| Formula | Case | Functional | Remark | Result |
|---|---|---|---|---|
| the gas-phase reaction HfI(OMe)3 → HfI(OMe)2 + OMe | - | a collision-limit estimate on PBE0-D3(BJ) | not checked against measurements | upper limit of log10 k∞ (k∞ in s⁻¹) at 200 °C -33.0; upper limit of log10 k∞ (k∞ in s⁻¹) at 300 °C -23.8; upper limit of log10 k∞ (k∞ in s⁻¹) at 400 °C -17.3 |
| O-precovered Ru(0001) (0.25 ML, hcp sites, 2×2) | C atom (in C3H7ClSi; bonded to 2 H, C and Si) of reacted Si(nPr)Cl3 (split into C3H7ClSi (on O and Ru) and 2 × Cl (on Ru)), 0.99 nm⁻² coverage | r²SCAN+rVV10 | other products may be lower | r(C-H) 1.10 angstrom; bond distance R(C–C) 1.53 angstrom; r(C-Si) 1.86 angstrom; height along the surface normal, measured from the adsorbate-free slab's topmost heavy atom 2.5 angstrom |
| amorphous AlN | one H2 molecule, at one cell's bottleneck, in a ring of 4 Al and 4 N atoms, centred 1.72 Å from the nearest atom of the undisturbed glass, closest contact H to N 1.65 Å | PBE0-D3(BJ) on r²SCAN+rVV10 geometries | not checked against measurements; a learned potential made the glass; for the intact gas, which may also react with the glass | energy barrier for permeation from the gas phase to the highest saddle point on the most favourable path through the glass 2.69 eV; diffusion barrier (highest point on the lowest-barrier path through the glass, relative to the lowest-energy site) 2.20 eV |
| pair of neutral F and Mo atoms in vacuum | lowest electronic state found, relative to the separated-atom limit | scalar-relativistic MP2 | not checked against measurements | V(r = 1.3 Å) 6.912 eV; V(r = 1.4 Å) 2.213 eV; V(r = 1.5 Å) -1.231 eV; V(r = 1.6 Å) -3.253 eV |
| Si(100)-(2×1):H with one H per dimer atom | tetrakis(ethylmethylamido)hafnium adsorbed, surface cell area 1.18 nm² | rev-vdW-DF2//r²SCAN+rVV10 | not checked against measurements | adsorption energy of the intact molecule, negative when bound -0.76 eV |
| bare α-Al2O3 (0001) substrate | surface Al atom (bonded to 3 O, and to Cl of the adsorbate; 0.4 Å above the adsorbate-free surface's top heavy atom; one of 3 alike) beside intact adsorbed AlCl3, 0.73 nm⁻² coverage | PBEsol ΔSCF on r²SCAN+rVV10 geometries | its lab check passed, but had no case like this; its calibration, in a metal, may not carry over | aluminum 2p3/2 ionisation energy referred to the adsorbate-free surface's vacuum level after calibration against a single measured line 78.98 eV |
| Ni(CH2CHCH2)2* + H* -> Ni(CH2CHCH2)* + CH3CHCH2* on Ni/Si-terminated NiSi (111) | - | RPBE//rev-vdW-DF2 | this method puts whole depositions too far uphill | ΔE of reaction with adsorbates at infinite separation -1.13 eV |
| amorphous form of InGaZnO4 | H atom (neighbours Ga at 1.59 Å (which has 4 O), Zn at 1.83 Å (4 O); nearest O at 2.43 and 2.43 Å) at interstitial H (charge -1; as H on metal; nearest metals Ga at 1.6 Å, Zn at 1.8 Å, Ga at 2.9 Å, In at 3.0 Å and Ga at 3.2 Å) | LAK on r²SCAN geometries | such values missed their lab check, which had only other elements; a learned potential made the glass; usually not the lowest form at this charge | ²H quadrupole coupling constant C_Q 0.084 MHz; η (EFG) 0.11 |
| free-standing (100) slab of monoclinic (P21/c) ZrO2 with 6 cation layers | 2 HCl adsorbed on each surface per 28 Å² cell | one-shot HSE06 on r²SCAN+rVV10 orbitals and geometries | not checked against measurements; sensitive to the arrangement of H; the k-mesh can miss a band edge | mean electron affinity χ of the two faces, referenced to the bulk conduction band minimum 4.06 eV |
| the aqueous cleavage of the Sc-N bond of Sc(OH)2(H2O)-NHSc(OH)2(H2O) (a cluster model of ScN) by H3PO4 | 3 further explicit waters, etchant at 1 mol/L, a path on which the metal first binds the new group | B3LYP-D4/C-PCM | this method missed its lab check; rough, as its top isn't a saddle; the metal has fewer neighbors than in many solids, so may react far more easily than its film; the metal may hold too few waters; ωB97M-V's barriers on metals are below measured ones; forms with a further bridge, which can be much lower, were left out | ΔG(lower → upper point) at T = 25 °C using the barrier-determining pair from ωB97M-V 55.7 kJ/mol |
| a-In–Ga–Zn–O with cation ratio In:Ga:Zn = 5:1:3 | O atom (bonded to 2 In and 2 Zn at 1.94 to 2.37 Å), defect-free, melt-quenched sample 4 | LAK on r²SCAN geometries | such values missed their lab check; a learned potential made the glass | ¹⁷O quadrupole coupling C_Q (eQV_zz/h) 2.29 MHz |
| MoO2Cl adsorbed on Si-terminated tetragonal MoSi2(112) | - | optB88-vdW//rev-vdW-DF2 | the same calculation in rev-vdW-DF2 missed its lab check on binding energies; the surface itself rearranges | ΔG_ads (harmonic approximation, 200 °C, 10 Pa) -3.26 eV; ΔG_ads (harmonic approximation, 300 °C, 10 Pa) -2.96 eV; ΔG_ads (harmonic approximation, 400 °C, 10 Pa) -2.67 eV |